## SrF2 (Fm-3m), fluorite-type structure, in shear on (001) along [110], other stresses relaxed
DFT-r2SCAN results
remark: past the first instability in r2SCAN
shortest F-F distance (among the unstrained crystal's neighbours, at the highest stress): 2.75 Å
longest F-F distance (among the unstrained crystal's neighbours, at the highest stress): 3.32 Å
shortest Sr-F distance (among the unstrained crystal's neighbours, at the highest stress): 2.37 Å
longest Sr-F distance (among the unstrained crystal's neighbours, at the highest stress): 2.83 Å